RPBE//rev-vdW-DF2 gives CH3N(CH2)CH3* dissociation into N(CH3)2* and CH2* on the Al-terminated θ-CuAl2(001) surface an activation barrier from the adsorbed reactant of 1.08 eV. rev-vdW-DF2 gives the dissociation of adsorbed CH3CHC(O)CHCCHCHCH into adsorbed CH3CHC(O)CHCCHCHC and H on Ru(0001) (remark: this method missed its lab check) an activation barrier from the adsorbed reactant of 0.29 eV. RPBE//rev-vdW-DF2 gives the loss of one F atom from adsorbed TiHNF to the N/Ti-terminated TiN(100) surface, leaving TiHN* and F* an activation barrier from the adsorbed reactant of 1.88 eV. RPBE//rev-vdW-DF2 predicts that Al(CH3)F2* -> Al(CH3)F* + F* on γ-TiAl(110) with Al termination has an activation barrier from the adsorbed reactant of 0.59 eV and an energy of the transition state relative to the gas-phase reactant of -0.70 eV. RPBE//rev-vdW-DF2 gives Al(CH3CH(CH2)CH3)2(Cp)* → Al(CH3CH(CH2)CH3)2* + (Cp)* on the Al/Ir-terminated IrAl(110) surface an activation barrier from the adsorbed reactant of 0.42 eV and an energy of the transition state relative to the gas-phase reactant of -0.34 eV. RPBE//rev-vdW-DF2 predicts that the reaction AlFI2* → AlFI* + I* on Al/Ni-terminated NiAl(110) (remark: a bond is so stretched that an adsorbate may be little more than its pieces) has an activation barrier from the adsorbed reactant of 0.08 eV. rev-vdW-DF2 gives the reaction CH2CH(O)CH2NC(a) → CH2CHCH2NC(a) + O(a) on δ-Ni2Si(100), Ni termination, b < a < c axis convention (remark: this method missed its lab check) an activation barrier from the adsorbed reactant of 0.49 eV. optB88-vdW//rev-vdW-DF2 predicts that the dissociation of adsorbed MoH2 into adsorbed MoH and H on Mo(110) (remark: the same calculation in rev-vdW-DF2 missed its lab check) has an activation barrier from the adsorbed reactant of 0.29 eV. rev-vdW-DF2 predicts that the reaction CH2* → CH* + H* on Co(0001) (remark: this method missed its lab check) has an activation barrier from the adsorbed reactant of 0.19 eV. r2SCAN+rVV10//rev-vdW-DF2 gives the dissociation of adsorbed CH3C(CH)OH into adsorbed CH3C(CH)O and H on Ir(211) (remark: the same calculation in rev-vdW-DF2 missed its lab check; the barrier may be too low, as DFT didn't follow the whole path) an activation barrier from the adsorbed reactant of 0.55 eV. r2SCAN+rVV10//rev-vdW-DF2 gives the dissociation of MoO(NH3)Cl3* into MoOCl3* and NH3* on Mo/N-terminated β-Mo2N(001) (remark: the same calculation in rev-vdW-DF2 missed its lab check; only an estimate, as no saddle converged) an activation barrier from the adsorbed reactant of 1.09 eV. optB88-vdW//rev-vdW-DF2 gives the reaction CCOH* → CCO* + H* on Rh(211) (remark: the same calculation in rev-vdW-DF2 missed its lab check) an activation barrier from the adsorbed reactant of 1.12 eV.